First-principles data

| Compound | Space group | Functional | Theoretical band gap [eV] |
|---|---|---|---|
| Bi3Sn2Cs4As | Cm, monoclinic | r2SCAN meta-GGA | 0.75 |
| Li2ZnSiTe4 | I-42m | HSE06 with spin-orbit coupling | 1.55 |